Computed values

Compound  Space group  System  Method  Remark  Result
thermal ALD recipe for Mo on Mo(110) that doses Mo((CH3)3CN)2Cl2 before HCHO  -  doses: 10 Pa for 2 s then 100 Pa for 10 s, with 5 s purges  a mean-field microkinetic model on optB88-vdW//rev-vdW-DF2 (worse than guessing on published processes)  this model missed its lab check; the model has no sink for the precursor's carbon, so any that stays limits growth; saturation is unsure, as dense layers rebuild the surface; no growth of Mo, with solid MoO2 favoured; that may be false, as this functional puts deposition too far uphill  net Mo gain per ALD cycle at a substrate temperature of 300 °C 0.00 atoms/nm²; net Mo gain per ALD cycle at a substrate temperature of 400 °C 0.00 atoms/nm²
Ru(0001) slab with an ordered (2×2) overlayer of O adatoms in threefold hcp positions (¼ monolayer)  -  intact adsorbed acetylacetone (enol), coverage 0.99 per nm²  r2SCAN on r2SCAN+rVV10 geometries  -  Φ_(surface+adsorbate) 3.67 eV
MeOH adsorbed on β-Si3N4(0001) with 6.0 F and 6.0 NH per nm²  -  coverage 0.67 per nm², intact  RPBE-D3//r2SCAN+rVV10  not checked against measurements  ΔE_ads (negative means binding) -0.45 eV
defect complex V_O + 2 H near the heterointerface of an amorphous HfO2 film on amorphous InGaZn4O7  -  1.8 Å into the amorphous HfO2 from interface 1  HSE06  one site in one model; one charge is only metastable; this method missed its lab check  thermodynamic transition level ε(+2/0) relative to the valence band maximum of amorphous InGaZn4O7 3.41 eV
the gas-phase reaction RhBr → Rh + Br  -  -  r2SCAN-D4//PBE0-D3(BJ)  not checked against measurements; spin-orbit coupling is treated only roughly; a ground state's spin is unsure; the program warned about an electronic state  bond dissociation enthalpy at 298 K 345.4 kJ/mol
alpha-quartz SiO2  P3221  Re on Si's site  r2SCAN with HSE06 band edges  -  ZPL position for electron capture by a center of charge +1 3.90 eV; reorganisation energy λ for electron capture by a centre of charge +1 1.32 eV; average phonon energy for electron capture in charge state +1 84 meV; configuration-coordinate crossing-point barrier for electron capture by the +1 charge state 1.25 eV; FWHM at room temperature of the luminescence from electron capture by a centre of charge +1 0.82 eV
gaseous TaEt3  -  -  r2SCAN-D4//PBE0-D3(BJ)  a ground state's spin is unsure  energy of the triplet relative to the singlet -1.9 kJ/mol
the reaction Ti(CH3CH(CH3)OH)(CH3CH(CH3)O)(NH2)* → Ti(CH3CH(CH3)O)(NH2)* + CH3CH(CH3)OH* on N/Ti-terminated TiN(100)  -  -  r2SCAN+rVV10//rev-vdW-DF2  the same calculation in rev-vdW-DF2 missed its lab check  activation energy from the adsorbed reactant 0.35 eV
CuAl2  I4/mcm  randomly placed Cu vacancies, 11.9 per 100 lattice sites, or 36% of the Cu sites  LDA on PBEsol geometries  a cell changed shape, which a film might not allow  g(EF), electronic density of states per atom at the Fermi level 0.40 states/(eV atom)
gas-phase ligand-exchange reaction Nb(CH3)3Cl2 + Si2H6 → NbH(CH3)2Cl2 + CH3SiH2SiH3  -  -  r2SCAN-D4//ωB97X-D3(BJ)  not checked against measurements  enthalpy of activation at 298 K (singlet pathway, from separated reactants) 106.6 kJ/mol
an extra Na atom in amorphous Si4O5N2  -  charge +1, mean over cells  DD-PBE0 on r2SCAN geometries  not checked against measurements; a learned potential made the glass  migration barrier over 10 Å from the lowest-energy site 0.87 eV
clean Si0.5Ge0.5(100)-p(2×2) with buckled dimers  -  C atom (in C2H6N; bonded to 3 H and N; one of 2 alike) of reacted SiMe2(NMe2)2 (split into C4H12NSi (on Ge and Si) and C2H6N (on Si)), coverage 0.82 per nm²  r2SCAN+rVV10  one random arrangement of the alloy; other products may be lower  minimum C–H bond length 1.09 Å; d_max(C–H) 1.10 Å; bond distance R(C–N) 1.45 Å; height above the topmost non-hydrogen atom of the adsorbate-free surface 1.5 Å
amorphous indium gallium zinc oxide with an atomic ratio of In:Ga:Zn = 1:1:2  -  O atom (bonded to 1 In and 3 Zn; to 1 Ga and 2 Zn without the defect; 2.38 Å from the defect) at interstitial H (charge -1; as a hydroxyl; nearest metals Zn at 2.4 Å, Zn at 2.5 Å, In at 2.7 Å, Zn at 2.8 Å and Zn at 3.3 Å)  r2SCAN  such values missed their lab check; a learned potential made the glass; metals trap two of the electrons, and in HSE06 such forms are almost never as stable as charge +1; includes a lasting rearrangement of the glass  C_Q(¹⁷O) 1.77 MHz; quadrupole asymmetry parameter η 0.78
tetragonal BaTiO3  P4mm  Fe on Ti's site  r2SCAN  the perfect host is probably unstable at 0 K  Fe site-projected magnetic moment inside the PAW augmentation sphere, defect charge -1 4.04 μB; Fe site-projected magnetic moment inside the PAW augmentation sphere, defect charge -2 3.66 μB
gas-phase dissociation GeMe3(CH2Ph)⁺ → GeMe3 + CH2Ph⁺  -  -  ωB97M-V//ωB97X-D3(BJ)  not checked against measurements  energy change on dissociation at 0 K 2.40 eV
unimolecular decomposition ClF2⁻ → F + ClF⁻ in vacuum  -  -  ωB97M-V//ωB97X-D3(BJ)  not checked against measurements  energy change on dissociation at 0 K 3.02 eV
gaseous Nb(OH)4  -  name: tetrahydroxoniobium  binary-encounter-Bethe (BEB) theory on Hartree-Fock orbitals with an ωB97M-V threshold  not checked against measurements; Hartree-Fock's electronic state may differ from DFT's  total electron ionization cross section at 50 eV 9.80 Å²; total electron ionization cross section at 70 eV 11.0 Å²; total electron ionization cross section at 100 eV 11.3 Å²; total electron ionization cross section at 200 eV 9.69 Å²; total electron ionization cross section at 500 eV 6.07 Å²; total electron ionization cross section at 1000 eV 3.77 Å²
In in place of one Ir atom 4.4 Å below the Ir(111) surface  -  -  BEEF-vdW on rescaled rev-vdW-DF2 geometries  the same calculation in rev-vdW-DF2 missed its lab check on pure metals  In-on-Ir defect formation energy E_f (chemical potentials: gas-phase InH3 − 3/2 H2 for In, elemental solid for Ir) -1.22 eV
reaction Ni(Me-amd)2(g) → Ni(s) + HMe-amd(g) + CH3NC(CH3)NCH2(g)  -  HMe-amd: N,N'-dimethylacetamidine, Me-amd: N,N'-dimethylacetamidinate  optB88-vdW//rev-vdW-DF2  this method missed its lab check, putting depositions too far uphill  ΔEel for the reaction 0.31 eV; Gibbs free energy of reaction at 200 °C and 1 bar partial pressure of each gas -0.51 eV; Gibbs free energy of reaction at 300 °C and 1 bar partial pressure of each gas -0.67 eV; Gibbs free energy of reaction at 400 °C and 1 bar partial pressure of each gas -0.83 eV
Si(100)-(2×1) with H-Si-Si-H surface dimers (one H per dimer atom)  -  reaction PH3 → PH2* + H* (opening one of the surface's Si-Si bonds), 1.18 nm² cell, gas at 10 Pa  transition-state theory on r2SCAN+rVV10  this method missed its lab check on sticking probabilities; the product can fall back, so it assumes a further step that takes 1 s  log10 of net reaction events per site per second at 150 °C, disregarding competing reactions -14.9; log10 of net reaction events per site per second at 250 °C, disregarding competing reactions -11.8; log10 of net reaction events per site per second at 350 °C, disregarding competing reactions -9.7; log10 of net reaction events per site per second at 450 °C, disregarding competing reactions -9.2
As dangling bond with one As, one Ga and one In back-bond near the Al2O3/As-terminated In0.5Ga0.5As(001) interface  -  1.3 Å into the In0.5Ga0.5As from interface 1, the upper As-terminated (001) face of In0.5Ga0.5As against Al2O3, total charge 0, reaction: As-H + HF → As-F + H2  HSE06  one path at one site in one model; an end point may not be fully relaxed; the path dips below its start; not checked against measurements  EIS − [E(neutral passivated site) + E(HF, gas)] 0.09 eV
SiH3_ads → SiH2_ads + H_ads on silicon-terminated Mo5Si3(110)  -  -  rev-vdW-DF2  this method missed its lab check  activation energy from the adsorbed reactant 0.61 eV
monoclinic hafnium dioxide  P2_1/c, No. 14  substitutional Co impurity at the Hf site, charge +2, spin 3/2, about C1 symmetry, nucleus: O with 1 Co at 1.90 Å and 3 Hf at 2.17 to 2.29 Å, 1.9 Å from the atom with the most spin  DD-PBE0 on HSE06 geometries  a lower, rearranged state exists; the ground state is unsure  ¹⁷O isotropic hyperfine coupling constant 2.46 MHz; electron–nuclear dipolar coupling constant T for ¹⁷O (A∥ = A_iso + 2T) 3.24 MHz; ¹⁷O quadrupolar coupling constant CQ -6.28 MHz; site spin magnetisation (Voronoi-cell integration) -0.067 electrons
a-HfO2 between two Ti3AlC(001) contacts  -  added Al atom (bonded to 1 O at 1.87 Å, 1 C at 2.07 Å and 1 Al at 2.83 Å; in the electrode's outer plane) at Al on Ti's site (in the electrode's outer plane) in a stack  LAK ΔSCF on r2SCAN geometries  atoms' shifts narrowly missed their lab check; one small model of the interface; the stack's own moments are left out  Fermi-level-referenced Al 2p binding energy (calibrated with one measured line) 73.73 eV
reaction Rh(acac)(cod)* + O* → Rh(acac)* + cyclo[CH(O)CH2CH2CHCHCH2CH2CH]* on Rh(211)  -  acac: acetylacetonate, cod: 1,5-cyclooctadiene  harmonic transition-state theory on RPBE//rev-vdW-DF2  the saddle is only one stage's, and another may be higher; a much lower path may exist; DFT didn't follow the whole path  200 °C forward rate constant per site at unit coverages, log10(k/s⁻¹) -24.1; 300 °C forward rate constant per site at unit coverages, log10(k/s⁻¹) -17.7; 400 °C forward rate constant per site at unit coverages, log10(k/s⁻¹) -13.3; lg(k_rev/s⁻¹) at 300 °C, site-normalised, unit coverages -20.4
gaseous MoO2H  -  name: hydridodioxomolybdenum  ωB97M-V//ωB97X-D3(BJ)  -  ΔE_relax (cation, neutral geometry → rearranged cation geometry) -1.62 eV; anion relaxation energy (E_relaxed − E_neutral geometry) -0.49 eV
IrAl  Pm-3m, No. 221  Zr substituting for Ir at the (110) antiphase boundary, with a shift of 1/2[1-11], after sliding sideways from the ideal structure  r2SCAN  not checked against measurements  segregation energy at the site closest to the fault plane (negative = bound) -1.661 eV
single Cl-for-O substitution in an amorphous oxide with cation composition In:Ga:Zn = 3:1:1  -  Fermi level at the conduction band minimum, against ½Cl2 and ½O2  HSE06 (relaxed in HSE06)  a learned potential made the glass; not checked against measurements; some sites trap no further electrons  root-mean-square deviation of the formation energy from its site average, charge +1 0.65 eV
gaseous SeMe(CF3)  -  -  PBE0-D3(BJ)  -  dipole moment 2.25 D; E_HOMO -7.07 eV; computed HOMO/LUMO gap, ΔEH-L 6.42 eV; E_ZPE 136.0 kJ/mol; standard-state entropy at 298 K 353 J/(mol K); harmonic vibrational frequency of the most intense IR band 1124 cm-1
melt-quenched amorphous InGaZnO4 (quench rate 270 K/ps)  -  O atom (neighbours Ga at 1.87 Å (which has 4 O), Ga at 1.88 Å (4 O), In at 2.20 Å (6 O)), defect-free, quenched sample 2, 1 eV broadening, energy scale calibrated to ZnO's measured peak  r2SCAN with a full core hole  not checked against measurements; a learned potential made the glass  O K-edge XANES peak height (absolute cross section, peak 1 of 2) 1.13 Mb; σ_peak (O K-edge, 2nd of 2 peaks) 0.98 Mb
hydroxylated monoclinic ZrO2(-111) surface (4.5 bridging OH/nm²)  -  surface Zr atom (bonded to 6 O, and to N of the adsorbate; 1.5 Å below the adsorbate-free surface's top heavy atom) beside intact adsorbed SiMe2(NMe2)2, coverage 0.75 per nm²  PBEsol ΔSCF on r2SCAN+rVV10 geometries  its lab check passed, but had no case like this; its calibration, in a metal, may not carry over; a bond of the surface opens; less sure for a transition metal in a compound  Zr 3d5/2 core ionization energy (relative to the vacuum level of the surface with no adsorbate, calibrated using one experimental peak) 185.64 eV
4H-silicon carbide  P6_3mc, No. 186  pair made of a C vacancy defect and a substitutional Cl impurity at the C site, 4H polytype, charge +2, spin 1/2, on the quasi-cubic site of C and the quasi-cubic site of C, about C1 symmetry, nucleus: Si with 3 C at 1.87 to 1.90 Å and 1 Si at 2.65 Å, with the most spin  DD-PBE0 on HSE06 geometries  -  site spin magnetisation (Voronoi-cell integration) 0.240 electrons